Simulation summary

Calculations on MgSe (magnesium selenide) [R-3m, No. 166] with r2SCAN+rVV10 yield a nearest neighbours (Mg–Se) of 2.55 Å.